First-principles data

r²SCAN predicts that L12 FePt3 (space group Pm-3m, No. 221) (remark: not the ground state; without LO-TO splitting) has a highest zone-center phonon frequency of 187 cm-1.
GGA-PBEsol predicts that AlBAsSb (space group Pmm2) (+0.5% biaxial strain in the (001) plane) (remark: without LO-TO splitting) has a highest zone-center phonon frequency of 553 cm-1.
LDA gives Fe3VZr2 (space group R-3m, No. 166) (external pressure of 12 GPa) a computed band gap of 0.00 eV.
r2SCAN+SOC gives FeB2 (space group P63/mmc) a density of states within about 0.2 eV of the Fermi level of 0.417 states/eV per atom.
GGA-PBEsol gives YMn2Cu (space group R3m) (remark: doubtful: the run may have ended in a false, metastable or unconverged electronic or spin state) a volume of 16.0 Å³/atom.
WC predicts that Ir10MoTa (space group C2/m, No. 12) has a density of states within about 0.4 eV of the Fermi level of 0.681 states/eV per atom.
r2SCAN+D3(BJ) gives AtH2Li3 (space group I4/mmm, No. 139) a volume of 14.8 Å³/atom.
GGA-PBEsol predicts that AgAlSiTe4 (space group I-4, No. 82) has an elastic constant C13 of 27.22 GPa, an elastic constant C33 of 50.93 GPa, an elastic constant C44 of 26.45 GPa, a Poisson's ratio (Hill average) of 0.261, a longitudinal speed of sound in a polycrystal of 3.319 km/s and a transverse speed of sound in a polycrystal of 1.888 km/s.